Q: What does r2SCAN give for a Zn atom (bonded to 3 O; to 4 O without the defect; 1.68 Å from the defect) at an O vacancy (charge 0; the missing O was bonded to 2 In and 2 Zn; nearest metals In at 1.4 Å, Zn at 1.7 Å, In at 2.6 Å, Zn at 2.7 Å and Zn at 3.0 Å) in amorphous In-Zn-O with In:Zn = 1:1 (remark: such values missed their lab check; a learned potential made the glass; it may ionize in a larger cell)?
A: The quadrupole coupling C_Q of ⁶⁷Zn is 25.7 MHz and the field-gradient asymmetry η is 0.39.

Task: estimate the r2SCAN result for a Zn atom (bonded to 3 O at 1.89 to 1.93 Å) in amorphous Ga-Zn oxide (Ga:Zn = 1:5) (defect-free, quenched sample 5) (remark: such values missed their lab check; a learned potential made the glass).
Answer: quadrupole coupling C_Q of ⁶⁷Zn 52.0 MHz and field-gradient asymmetry η 0.23

Q: What does r2SCAN give for a Zn atom (bonded to 4 O; 3.26 Å from the defect) at an O vacancy holding two H (charge 0; as two H on metals; the missing O was bonded to 1 Ga and 3 Zn; nearest metals Ga at 1.8 Å, Zn at 2.1 Å, Zn at 2.2 Å, Zn at 3.1 Å and Zn at 3.2 Å) in amorphous Ga-Zn-O with Ga:Zn = 1:2 (remark: such values missed their lab check; a learned potential made the glass; includes a lasting rearrangement of the glass)?
A: The quadrupole coupling C_Q of ⁶⁷Zn is 24.0 MHz and the field-gradient asymmetry η is 0.80.

Q: What does LAK on r²SCAN geometries give for a Zn atom (bonded to 3 O; 3.27 Å from the defect) at interstitial H (charge +1; as a hydroxyl; nearest metals Ga at 2.4 Å, Zn at 2.6 Å, Zn at 2.7 Å, In at 2.7 Å and Ga at 3.0 Å) in amorphous mixed oxide of indium, gallium and zinc in the atomic proportions 2:1:3 (remark: such values missed their lab check; a learned potential made the glass; the sign means little, as η is near 1)?
A: The quadrupole coupling C_Q of ⁶⁷Zn is 47.5 MHz.

Q: What does r2SCAN give for a Zn atom (bonded to 4 O; to 5 O without the defect; 2.34 Å from the defect) at an O vacancy (charge 0; the missing O was bonded to 2 Ga and 1 Zn; nearest metals Ga at 1.4 Å, Ga at 1.7 Å, Zn at 2.3 Å, Ga at 3.1 Å and Ga at 3.1 Å) in amorphous Ga-Zn-O with Ga:Zn = 2:1 (remark: such values missed their lab check; a learned potential made the glass)?
A: The quadrupole coupling C_Q of ⁶⁷Zn is 20.2 MHz and the field-gradient asymmetry η is 0.62.

Task: estimate the r2SCAN result for a Zn atom (neighbours O at 1.87, 1.92, 2.02 and 2.08 Å; nearest metal Zn at 2.69 Å; 2.59 Å from the defect) at interstitial H (charge +1; as a hydroxyl; nearest metals Zn at 2.3 Å, Zn at 2.4 Å, Zn at 2.4 Å, Zn at 2.6 Å and Ga at 3.6 Å) in amorphous Ga-Zn-O with Ga:Zn = 1:1 (remark: such values missed their lab check; a learned potential made the glass).
Answer: quadrupole coupling C_Q of ⁶⁷Zn 20.1 MHz and field-gradient asymmetry η 0.80

Task: estimate the r2SCAN result for a Zn atom (bonded to 4 O at 1.92 to 2.02 Å) in amorphous In-Zn-O with In:Zn = 5:1 (no defects, quench #7) (remark: such values missed their lab check; a learned potential made the glass).
Answer: quadrupole coupling C_Q of ⁶⁷Zn -14.9 MHz and field-gradient asymmetry η 0.79

Q: What does r2SCAN give for a Zn atom (bonded to 4 O; 3.77 Å from the defect) at interstitial H (charge -1; as H on metal; nearest metals In at 2.0 Å, In at 2.0 Å, Zn at 2.6 Å, Zn at 3.0 Å and Ga at 3.2 Å) in amorphous mixed oxide of indium, gallium and zinc in the atomic proportions 5:1:3 (remark: such values missed their lab check; a learned potential made the glass; usually not the lowest form at this charge)?
A: The quadrupole coupling C_Q of ⁶⁷Zn is -14.7 MHz and the field-gradient asymmetry η is 0.75.

Task: estimate the HSE06 on r²SCAN geometries result for a Zn atom (bonded to 4 O; 3.15 Å from the defect) at an O vacancy with one H 2.0 Å away (charge -1; as H on metal; the missing O was bonded to 1 In, 1 Ga and 1 Zn; the metals nearest to the vacant site are Zn at 1.6 Å, Ga at 1.7 Å, In at 2.3 Å, Zn at 3.4 Å and In at 3.4 Å) in amorphous mixed oxide of indium, gallium and zinc in the atomic proportions 5:1:6 (remark: such values missed their lab check; a learned potential made the glass; it may ionize in a larger cell; metals trap two of the electrons, and in HSE06 such forms are almost never as stable as charge +1).
Answer: quadrupole coupling C_Q of ⁶⁷Zn -18.0 MHz

Task: estimate the HSE06 on r²SCAN geometries result for a Zn atom (bonded to 3 O at 1.83 to 2.10 Å) in amorphous mixed oxide of indium, gallium and zinc in the atomic proportions 1:3:6 (no defects, quench #8) (remark: such values missed their lab check; a learned potential made the glass; the sign means little, as η is near 1).
Answer: quadrupole coupling C_Q of ⁶⁷Zn -51.2 MHz

Task: estimate the r2SCAN result for a Zn atom (neighbours O at 1.96, 1.97, 2.02 and 2.37 Å; H at 1.64 Å; nearest metal In at 2.97 Å; 1.64 Å from the defect) at interstitial H (charge -1; as H on metal; nearest metals Zn at 1.6 Å, In at 1.8 Å, Zn at 2.3 Å, Zn at 3.3 Å and In at 3.4 Å) in amorphous In-Zn-O with In:Zn = 1:2 (remark: such values missed their lab check; a learned potential made the glass; usually not the lowest form at this charge; the sign means little, as η is near 1).
Answer: quadrupole coupling C_Q of ⁶⁷Zn 8.8 MHz and field-gradient asymmetry η 0.83

Q: What does r2SCAN give for a Zn atom (bonded to 4 O; 2.48 Å from the defect) at interstitial H (charge +1; as a hydroxyl; nearest metals Zn at 2.5 Å, In at 2.6 Å, In at 2.6 Å, Zn at 2.7 Å and In at 2.8 Å) in amorphous In-Zn-O with In:Zn = 2:1 (remark: such values missed their lab check; a learned potential made the glass)?
A: The quadrupole coupling C_Q of ⁶⁷Zn is 23.3 MHz and the field-gradient asymmetry η is 0.24.

Q: What does r2SCAN give for a Zn atom (bonded to 4 O; 3.42 Å from the defect) at an O vacancy holding one H (charge -1; as H on metal; the missing O was bonded to 2 In, 1 Ga and 1 Zn; nearest metals In at 1.7 Å, Ga at 2.0 Å, In at 2.4 Å, Zn at 2.7 Å and Zn at 3.4 Å) in reduced-density amorphous InGaZnO4 (ρ = 4.75 g cm⁻³) (remark: such values missed their lab check; a learned potential made the glass; it may ionize in a larger cell; metals trap two of the electrons, and in HSE06 such forms are almost never as stable as charge +1)?
A: The quadrupole coupling C_Q of ⁶⁷Zn is -29.3 MHz and the field-gradient asymmetry η is 0.64.

Q: What does HSE06 on r²SCAN geometries give for a Zn atom (bonded to 5 O at 1.91 to 2.39 Å) in amorphous Ga-Zn-O with Ga:Zn = 5:1 (no defects, quench #7) (remark: such values missed their lab check; a learned potential made the glass; the sign means little, as η is near 1)?
A: The quadrupole coupling C_Q of ⁶⁷Zn is -26.1 MHz.

Task: estimate the r2SCAN result for a Zn atom (bonded to 6 O; 3.75 Å from the defect) at interstitial H (charge -1; as H on metal; nearest metals Zn at 1.7 Å, In at 1.8 Å, Zn at 2.8 Å, Ga at 3.1 Å and In at 3.2 Å) in amorphous mixed oxide of indium, gallium and zinc in the atomic proportions 3:1:1 (remark: such values missed their lab check; a learned potential made the glass; usually not the lowest form at this charge).
Answer: quadrupole coupling C_Q of ⁶⁷Zn -15.7 MHz and field-gradient asymmetry η 0.85

Q: What does LAK on r²SCAN geometries give for a Zn atom (bonded to 4 O; 3.36 Å from the defect) at interstitial H (charge -1; as H on metal; nearest metals Zn at 1.7 Å, Zn at 1.7 Å, Zn at 1.9 Å, Zn at 3.1 Å and Zn at 3.2 Å) in amorphous In-Zn-O with In:Zn = 1:5 (remark: such values missed their lab check; a learned potential made the glass; usually not the lowest form at this charge)?
A: The quadrupole coupling C_Q of ⁶⁷Zn is 33.1 MHz.